Calculated properties

An O atom (bonded to 2 In and 2 Zn; 3.73 Å from the defect) at an O vacancy holding two H (charge +2; as one H on metal and a hydroxyl; the missing O was bonded to 2 In and 1 Ga; nearest metals Ga at 1.8 Å, In at 2.4 Å, Zn at 2.9 Å, In at 3.0 Å and In at 3.7 Å) in amorphous InGaZnO₄ generated with a cooling rate of 270 K/ps was studied in r2SCAN (remark: not checked against measurements; a learned potential made the glass; without the cell's charged background, about 0.2 eV higher per unit of positive charge; with the core hole its sign may differ), where its initial-state O 1s binding energy relative to the average for oxygen in the defect-free film equals -0.36 eV and its initial-state chemical shift of the O 1s XPS binding energy from the same atom's defect-free value equals 0.21 eV.